Simulation summary

HfRuCuSi₂ (#119) by TM => density of states within about 0.2 eV of the Fermi level 0.648 states/eV per atom